{"compound": "ordered Ba0.5Ca0.5VO3", "space_group": "P-6m2", "system": "constrained to the BaCaMn2O6 lattice", "method": "PBE", "average DOS within approximately ±0.2 eV of the Fermi level [states/eV per atom]": 0.484, "spin polarization near the Fermi level [%]": 78.42, "maximum site-projected spin moment [μB]": 0.512}
{"compound": "HfOTe", "space_group": "P3m1", "method": "LDA (VWN)", "average DOS within approximately ±0.2 eV of the Fermi level [states/eV per atom]": 0.296, "⟨v_F⟩ [10⁵ m/s]": 3.188}
{"compound": "RhCu", "space_group": "P-6m2", "system": "+2% equibiaxial strain in (0001)", "method": "revPBE", "average DOS within approximately ±0.2 eV of the Fermi level [states/eV per atom]": 1.369, "⟨v_F⟩ [10⁵ m/s]": 2.777, "spin polarization near the Fermi level [%]": -21.33, "maximum site-projected spin moment [μB]": 0.287}
{"compound": "Fe3Co", "space_group": "Cmmm", "system": "-3% uniaxial strain parallel to [010]", "method": "LDA", "average DOS within approximately ±0.2 eV of the Fermi level [states/eV per atom]": 0.905, "⟨v_F⟩ [10⁵ m/s]": 3.122, "spin polarization near the Fermi level [%]": -17.60, "maximum site-projected spin moment [μB]": 2.456}
{"compound": "VTaC2", "space_group": "P-6m2", "method": "LDA", "average DOS within approximately ±0.2 eV of the Fermi level [states/eV per atom]": 0.482, "⟨v_F⟩ [10⁵ m/s]": 3.826}
{"compound": "β1-NiZn", "method": "r2SCAN", "average DOS within approximately ±0.2 eV of the Fermi level [states/eV per atom]": 0.285, "⟨v_F⟩ [10⁵ m/s]": 7.635}
{"compound": "Pt2IrIn", "space_group": "P4/mmm", "method": "r2SCAN", "average DOS within approximately ±0.2 eV of the Fermi level [states/eV per atom]": 0.662, "⟨v_F⟩ [10⁵ m/s]": 5.089}
{"compound": "InGaNAs", "space_group": "P3m1", "system": "+2.4% equibiaxial strain in (0001)", "method": "PBEsol", "average DOS within approximately ±0.2 eV of the Fermi level [states/eV per atom]": 0.290, "⟨v_F⟩ [10⁵ m/s]": 3.855, "average in-plane stress (σ_xx + σ_yy)/2 (tensile > 0) [GPa]": 1.814}
{"compound": "RuCoNi2", "space_group": "R-3m", "method": "PBEsol", "average DOS within approximately ±0.2 eV of the Fermi level [states/eV per atom]": 1.376, "⟨v_F⟩ [10⁵ m/s]": 2.843, "spin polarization near the Fermi level [%]": -33.79, "maximum site-projected spin moment [μB]": 1.681, "Drude plasma energy ħω_p averaged over directions [eV]": 6.295, "ab-plane unscreened plasma frequency [eV]": 6.895}
{"compound": "NbCd3", "space_group": "Pm-3m", "method": "LDA (VWN)", "average DOS within approximately ±0.2 eV of the Fermi level [states/eV per atom]": 0.411, "⟨v_F⟩ [10⁵ m/s]": 4.867}
{"compound": "TiTaNb2N4", "space_group": "P3m1", "method": "PBEsol", "average DOS within approximately ±0.2 eV of the Fermi level [states/eV per atom]": 0.263}
{"compound": "FeCoPd", "space_group": "Pmm2", "method": "PBE", "average DOS within approximately ±0.2 eV of the Fermi level [states/eV per atom]": 0.690, "spin polarization near the Fermi level [%]": -60.71, "maximum site-projected spin moment [μB]": 2.917}
{"compound": "hexagonal close-packed Tl", "system": "pressure: 3 GPa", "method": "LDA", "average DOS within approximately ±0.2 eV of the Fermi level [states/eV per atom]": 0.418, "⟨v_F⟩ [10⁵ m/s]": 11.48, "Drude plasma energy ħω_p averaged over directions [eV]": 7.929, "ab-plane unscreened plasma frequency [eV]": 7.386, "bare c-axis plasma frequency ω_p,c [eV]": 8.918, "product of resistivity and electron mean free path, averaged over directions [10⁻¹⁶ Ω m²]": 10.48}
{"compound": "TaWS2Se2", "space_group": "P3m1", "system": "+1.5% equibiaxial strain in (0001)", "method": "r2SCAN+rVV10", "remark": "doubtful: the average over energy may be far from the value at the Fermi level itself, and can even change the other way", "average DOS within approximately ±0.2 eV of the Fermi level [states/eV per atom]": 0.427}
{"compound": "ordered Hf0.5Ti0.5Ge", "space_group": "Cmmm", "system": "+0.75% equibiaxial strain in (100)", "method": "PW91", "average DOS within approximately ±0.2 eV of the Fermi level [states/eV per atom]": 0.451}
{"compound": "MnCoPd3Fe3", "space_group": "Pmm2", "method": "PBEsol", "average DOS within approximately ±0.2 eV of the Fermi level [states/eV per atom]": 0.910, "spin polarization near the Fermi level [%]": -67.18, "maximum site-projected spin moment [μB]": 3.611}
{"compound": "PtPd2NiGe4", "space_group": "Pm", "method": "r2SCAN", "average DOS within approximately ±0.2 eV of the Fermi level [states/eV per atom]": 0.296}
{"compound": "BaAlGe", "space_group": "P-6m2", "method": "PBEsol", "average DOS within approximately ±0.2 eV of the Fermi level [states/eV per atom]": 0.565, "⟨v_F⟩ [10⁵ m/s]": 4.356, "isotropic shear modulus μ (Hill approximation) [GPa]": 36.16, "isotropic Young's modulus in the Voigt–Reuss–Hill (VRH) scheme [GPa]": 86.52, "elastic tensor component C11 [GPa]": 108.6, "elastic tensor component C12 [GPa]": 30.50}
{"compound": "TaNbHf3Mn", "space_group": "R3m", "method": "r2SCAN", "average DOS within approximately ±0.2 eV of the Fermi level [states/eV per atom]": 0.663}
{"compound": "PbZnSSe", "space_group": "P4/mmm", "method": "LDA", "average DOS within approximately ±0.2 eV of the Fermi level [states/eV per atom]": 0.228, "⟨v_F⟩ [10⁵ m/s]": 6.955}
{"compound": "L12 PaIr3", "method": "WC", "average DOS within approximately ±0.2 eV of the Fermi level [states/eV per atom]": 0.480, "⟨v_F⟩ [10⁵ m/s]": 6.226}
{"compound": "PTaC2", "space_group": "P63mc", "method": "LDA", "average DOS within approximately ±0.2 eV of the Fermi level [states/eV per atom]": 0.701}
{"compound": "TiWN2", "space_group": "P4/mmm", "method": "PBE", "average DOS within approximately ±0.2 eV of the Fermi level [states/eV per atom]": 0.535}
{"compound": "TaNb3CN3", "space_group": "Pmm2", "method": "rVV10", "average DOS within approximately ±0.2 eV of the Fermi level [states/eV per atom]": 0.373}
{"compound": "ordered Ta0.5Nb0.5Al3", "space_group": "P-6m2", "method": "optB88-vdW", "average DOS within approximately ±0.2 eV of the Fermi level [states/eV per atom]": 0.476}
{"compound": "Nb2CN", "space_group": "Pmm2", "system": "-2% equibiaxial strain in (100)", "method": "PBE", "average DOS within approximately ±0.2 eV of the Fermi level [states/eV per atom]": 0.519, "⟨v_F⟩ [10⁵ m/s]": 3.776, "strain energy [meV atom⁻¹]": 19.31, "average in-plane stress (σ_xx + σ_yy)/2 (tensile > 0) [GPa]": -14.34}
{"compound": "Zr5Te2Se2", "space_group": "C2/m", "system": "+2% equibiaxial strain in (100)", "method": "r2SCAN", "average DOS within approximately ±0.2 eV of the Fermi level [states/eV per atom]": 0.535}
{"compound": "AlSb", "space_group": "Pmmn", "method": "r2SCAN", "average DOS within approximately ±0.2 eV of the Fermi level [states/eV per atom]": 0.514, "⟨v_F⟩ [10⁵ m/s]": 7.188}
{"compound": "TiTa2Si6", "space_group": "C222", "method": "PW91", "average DOS within approximately ±0.2 eV of the Fermi level [states/eV per atom]": 0.246}
{"compound": "Li2AgP", "space_group": "P63/mmc", "system": "pressure: 3 GPa", "method": "PBE", "average DOS within approximately ±0.2 eV of the Fermi level [states/eV per atom]": 0.073}
{"compound": "BiTaS2", "space_group": "R-3m", "method": "PW91", "average DOS within approximately ±0.2 eV of the Fermi level [states/eV per atom]": 0.646, "⟨v_F⟩ [10⁵ m/s]": 4.284}
{"compound": "NaAgB2Te4", "space_group": "I422", "method": "PBE+D3(BJ)", "average DOS within approximately ±0.2 eV of the Fermi level [states/eV per atom]": 0.087}